r2SCAN meta-GGA gives ZnSe (space group F-43m) doped with 6.9×10²⁰ cm⁻³ Li occupying 3.12% of the Zn sublattice (neutral dopant in a -43m configuration, repeated periodically, cell clamped at the dopant-free r2SCAN lattice) (remark: not checked against measurements) an average distance from Li to its nearest neighbors of 2.478 angstrom, a distance of Li from the ideal lattice position of 0.00 angstrom and a mean undoped-host bond length at the substitution site of 2.454 angstrom.